At the r2SCAN+rVV10 level, HfF4 adsorbed on α-cristobalite SiO2(101) with 2.4 OSiMe3 and 2.4 OH per nm² (coverage 0.61 per nm², intact) (remark: not checked against measurements; distant slab atoms move, so it may depend on the cell's size; one of several forms of this termination) shows an adsorption energy (negative if bound) of -1.24 eV.